{"formula": "an extra Ar atom in amorphous Ta36Si14N50", "case": "mean over cells, most stable site half filled in equilibrium with ideal Ar gas", "xc": "PBEsol on rescaled r2SCAN geometries", "remark": "not checked against measurements; the glass itself settled at a site, which makes this unsure; a most stable site has a host atom moved to another place, and a lower one may have been missed; a learned potential made the glass", "decimal logarithm of the gas-phase pressure in bar at 25 °C": 46.5, "decimal logarithm of the gas-phase pressure in bar at 100 °C": 38.5, "decimal logarithm of the gas-phase pressure in bar at 400 °C": 24.3}
{"formula": "the gas-phase protolysis Pt(CH3)2CpI + HI → Pt(CH3)CpI2 + CH4", "xc": "PBE0-D3(BJ)//ωB97X-D3(BJ)", "remark": "the same calculation in ωB97M-V missed its lab check on activation energies", "TS enthalpy at 298 K relative to separated reactants (singlet pathway, step 1 of 2) [kJ/mol]": 91.3}
{"formula": "aqueous reaction Y(OH)2(H2O)-OSi(OH)3 + F⁻ (Y–O cleavage, Y silicate cluster model)", "case": "with 3 extra explicit water molecules and 1 M etchant, route where the new group first attaches to the metal", "xc": "LC-ωPBE-D3(BJ)/SMD//B3LYP-D4", "remark": "this method missed its lab check; includes the metal's uptake of water; the metal may hold too few waters; forms with a further bridge, which can be much lower, were left out", "Gibbs free energy of the first transition state (Y-F bond formation) relative to the separated reactants at 25 °C [kJ/mol]": -5.0, "G(intermediate) − G(separated reactants) at 25 °C (bond intact, new non-aqua ligand on the metal) [kJ/mol]": -45.4, "ΔG_TS2 relative to the free reactants (Y-O breaking, T = 25 °C) [kJ/mol]": -11.5, "relative Gibbs energy of the post-reaction complex (25 °C, separated reactants as zero) [kJ/mol]": -36.8}
{"formula": "bare 2×2-reconstructed Si(111) containing adatoms and rest atoms, following fluorine adsorption to 19.5 × 10¹⁴ cm⁻²", "case": "removal of one surface atom as SiF2(g), A = 1.53 nm² per surface cell", "xc": "HSE06//r2SCAN+rVV10", "remark": "not checked against measurements; a rebuilt layer, which a real surface needn't reach; an upper bound", "lowest-energy removal cost among the sites examined, any ligands taken off the surface [eV]": 1.77}
{"formula": "gaseous NiCl2(tmeda)", "case": "name: dichloro(tetramethylethylenediamine)nickel", "xc": "G0W0@ωB97X-D3(BJ)//ωB97X-D3(BJ)", "remark": "not checked against measurements", "binding energy of occupied level 13, counted from the highest, with levels of like energy grouped [eV]": 11.6, "binding energy of occupied level 14, counted from the highest, with levels of like energy grouped [eV]": 11.9, "binding energy of occupied level 15, counted from the highest, with levels of like energy grouped [eV]": 12.1, "binding energy of occupied level 16, counted from the highest, with levels of like energy grouped [eV]": 12.3, "binding energy of occupied level 17, counted from the highest, with levels of like energy grouped [eV]": 12.7, "binding energy of occupied level 18, counted from the highest, with levels of like energy grouped [eV]": 12.9}
{"formula": "HfF4(s)", "sg": "C2/c", "case": "etch reaction HfF4(s) + 2 CH3CN(g) → HfF4(CH3CN)2(g)", "xc": "rev-vdW-DF2//r2SCAN+rVV10", "remark": "only r2SCAN+rVV10 has a lab check's verdict", "ΔE_overall per atom removed [eV]": 0.80}
{"formula": "the gas-phase protolysis Rh(MeCp)(chd) + N2H4 → Rh(NH2NH)(chd) + MeCpH", "case": "MeCpH: 1-methylcyclopentadiene, chd: 1,3-cyclohexadiene", "xc": "transition-state theory with Eckart tunneling on PW6B95-D3(BJ)//ωB97X-D3(BJ)", "remark": "the same calculation in ωB97M-V missed its lab check on rates", "log₁₀[k∞(100 °C)/(cm³ molec⁻¹ s⁻¹)]": -36.6, "log₁₀[k∞(200 °C)/(cm³ molec⁻¹ s⁻¹)]": -31.9, "log₁₀[k∞(300 °C)/(cm³ molec⁻¹ s⁻¹)]": -28.9, "log₁₀[k∞(400 °C)/(cm³ molec⁻¹ s⁻¹)]": -26.7}
{"formula": "gas-phase conversion of RuCl4 to RuBrCl3 via protonolysis by HBr with release of HCl", "xc": "PBE0-D3(BJ) on a saddle from the learned potential OrbMol-v2", "remark": "not checked against measurements; DFT didn't confirm this saddle; a ground state's spin is unsure", "singlet transition-state energy without ZPE relative to the free reactants [kJ/mol]": 30.3}
{"formula": "Ru2Al3", "sg": "I4/mmm", "case": "free-standing 0.22 nm thick (110) film, 1 atomic layer, 300 K, current along [1-1-1]", "xc": "r²SCAN", "remark": "not checked against measurements; magnetic here, unlike the bulk, perhaps spuriously", "ballistic conductance per unit width [G₀/nm]": 2.51, "area-normalized ballistic conductance [×10¹⁵ S/m²]": 0.895, "ballistic conductance per area normalized to the bulk value": 2.74, "σ/σ_bulk (same constant τ)": 2.84, "percentage of ballistic conductance from the spin channel that dominates transport [%]": 50}
{"formula": "ferroelectric orthorhombic HfO2", "case": "Ti-for-Hf substitution (Ti_Hf), +1 charge state, S = 1/2, symmetry close to C1", "xc": "r2SCAN on HSE06 geometries", "remark": "a lower, rearranged state exists; the electron may be partly the host's own", "net spin magnetization summed over all Hf sites [electrons]": -0.02, "net spin magnetization summed over all O sites [electrons]": 1.06, "net spin magnetization summed over all Ti sites [electrons]": -0.03}
{"formula": "gaseous Cr(C15H39N4Si3) (C15H39N4Si3 has SMILES C[Si](C)(C)[N-]CCN(CC[N-][Si](C)(C)C)CC[N-][Si](C)(C)C)", "case": "from the crystal, s.g. P21/c, 4 f.u./primitive cell", "xc": "rev-vdW-DF2", "magnitude of the molecular dipole [D]": 2.48, "Cr-N bond length (avg.) [Å]": 1.980}
{"formula": "tin-doped InAlP2 (P-4m2) with [Sn_In] = 1.4×10²¹ cm⁻³ (12.5% of that sublattice)", "case": "non-SOC calculation, ordered alloy host at its undoped r2SCAN lattice constants, periodic neutral impurity array", "xc": "r²SCAN", "remark": "the same calculation in HSE06 missed its lab check", "computed doping-induced band gap change between the host-like band edges [eV]": -0.054}
{"formula": "amorphous Ga-Zn oxide (Ga:Zn = 1:1)", "case": "Zn atom (bonded to 4 O; 2.44 Å from the defect) at interstitial H (charge +1; as a hydroxyl; nearest metals Ga at 2.4 Å, Zn at 2.4 Å, Ga at 2.7 Å, Ga at 2.7 Å and Zn at 2.9 Å)", "xc": "HSE06 on r2SCAN geometries", "remark": "such values missed their lab check; a learned potential made the glass; includes a lasting rearrangement of the glass; the sign means little, as η is near 1", "⁶⁷Zn quadrupole coupling C_Q (eQV_zz/h) [MHz]": -20.9}
{"formula": "Co monomer on Ta(110) with a quarter of the first-layer atoms replaced by Pb", "xc": "r2SCAN+rVV10", "remark": "this method missed its lab check on metal adatoms; functionals disagree on its spin; the added element's arrangement is assumed; one such structure, met by chance", "E_ads relative to the isolated atom, incorporated or surface-restructured configuration [eV]": -5.202}
{"formula": "RuSi", "sg": "#221", "case": "(100) biaxial tension, equal in-plane strains, zero out-of-plane normal stress", "xc": "RPBE", "remark": "not checked against measurements; in r2SCAN an instability sets in before the peak", "biaxial σ_ideal (true stress, first peak) [GPa]": 36.9, "biaxial engineering strain at peak stress [%]": 14}
{"formula": "amorphous oxide of In and Ga in the atomic ratio 3:1", "case": "O atom (bonded to 4 In; 2.88 Å from the defect) at interstitial H (charge -1; as a hydroxyl; nearest metals In at 2.6 Å, In at 2.6 Å, In at 2.7 Å, In at 2.7 Å and In at 3.1 Å)", "xc": "r²SCAN", "remark": "such values missed their lab check; a learned potential made the glass; metals trap two of the electrons, and in HSE06 such forms are almost never as stable as charge +1; includes a lasting rearrangement of the glass", "oxygen-17 quadrupolar coupling C_Q [MHz]": 3.94, "electric-field-gradient (EFG) asymmetry η": 0.45}